Simulation summary

With r2SCAN meta-GGA, we obtain for an O atom (bonded to 3 Ga; 3.32 Å from the defect) at an O vacancy (charge 0; the missing O was bonded to 3 Ga; nearest metals Ga at 1.5 Å, Ga at 1.5 Å, Ga at 2.0 Å, Ga at 3.2 Å and Zn at 3.3 Å) in amorphous ternary oxide containing gallium and zinc in a mole ratio of 5 to 1 (remark: such values missed their lab check; a learned potential made the glass) a quadrupole coupling C_Q of ¹⁷O of 6.31 MHz and a field-gradient asymmetry η of 0.32.
Calculations on the reaction HBr(g) → Br(surface) + 1/2 H2(g) on Ag(111) + 3.5 Br/nm² (adsorbed on the bare surface) (0.86 nm² cell) with r²SCAN+rVV10 (remark: this method missed its lab check) yield a mean reaction energy (from zero up to this coverage) of -1.45 eV.
With HSE06 hybrid DFT, we obtain for C on O's site next to La on Al's site in alpha-Al2O3 [R-3c] (charge +1, spin 1/2, about C1 symmetry, nucleus: O with 4 Al at 1.83 to 1.97 Å, 2.6 Å from the atom with the most spin) (remark: this charge is never the stable one) a principal ¹⁷O hyperfine value (smallest in size) of -17.1 MHz, a principal ¹⁷O hyperfine value (middle in size) of -17.2 MHz, a principal ¹⁷O hyperfine value (largest in size) of -38.2 MHz and a core-polarization part of the isotropic ¹⁷O hyperfine coupling of 5.30 MHz.
With HSE06 hybrid DFT, we obtain for interstitial C near the interface of nitrided SiO2 on the polar faces of 4H-SiC (5.5 Å into the amorphous SiO2 from interface 1, the Si face, (0001), of 4H-SiC against nitrided SiO2, bonded to 1 O + 1 Si at charge +2, bonded to 1 O + 2 Si at charge -1) (remark: one site in one model; the defect moves or rebonds away from this site) a net spin moment (charge state -1) of 1 μB, a length of the C atom's shortest bond, to O (charge state -1) of 1.345 Å, an intrinsic atomic orbital (IAO) charge of the C atom (charge state -1) of -0.46 e and a largest Hirshfeld spin of one atom, on C (charge state -1) of 0.51 μB.
Calculations on a N dopant on a Se site (N_Se) in cubic ordered ZnSe₀.₂₅S₀.₇₅ [#215] (an ordered alloy) with DD-RSH-CAM (remark: a lower state may be missing; a further charge may be stable; this method missed its lab check) yield a lowest stable charge of -1 e.
With r2SCAN meta-GGA, we obtain for P substituting for As at an undissociated screw dislocation in cubic GaAs [#216] (Burgers vector 1/2⟨110⟩, line along ⟨110⟩, core structure: glide set, reconstructed with a double period, one defect per 16.0 Å of line) a distance from P to its nearest atom (in the bulk, charge 0) of 2.39 Å, a Löwdin charge of P (in the bulk, charge 0) of -0.07 e and a relaxation volume (in the bulk, charge 0) of -5.4 Å³.
Calculations on InSb (F-43m) with Si on 1.56% of the In sites (2.3×10²⁰ cm⁻³) (periodic array of neutral dopants, at the undoped r2SCAN+rVV10 lattice, no spin-orbit coupling) with r2SCAN meta-GGA (remark: the same calculation in HSE06 missed its lab check) yield a theoretical change in the band gap (undoped host with as many electrons in jellium) of -0.001 eV.
With LAK on r²SCAN geometries, we obtain for an In atom (bonded to 5 O; 3.78 Å from the defect) at an O vacancy holding one H (charge -1; as H on metal; the missing O was bonded to 4 In; nearest metals In at 1.7 Å, In at 2.4 Å, In at 2.4 Å, In at 2.8 Å and Zn at 3.4 Å) in amorphous ternary oxide containing indium and zinc in a mole ratio of 5 to 1 (remark: such values missed their lab check, which had only other elements; a learned potential made the glass; metals trap two of the electrons, and in HSE06 such forms are almost never as stable as charge +1) a quadrupole coupling C_Q of ¹¹⁵In of -329 MHz.